r2SCAN gives a Zn atom (bonded to 4 O at 1.91 to 2.06 Å) in low-density non-crystalline InGaZnO4 (mass density 5.53 g/cm³) (defect-free, melt-quenched sample 6) (remark: such values missed their lab check; a learned potential made the glass) a quadrupole coupling C_Q of ⁶⁷Zn of -23.7 MHz and a field-gradient asymmetry η of 0.13.